LDA gives Al4Ga2Sr in Cmmm a volume of 19 Å3/atom.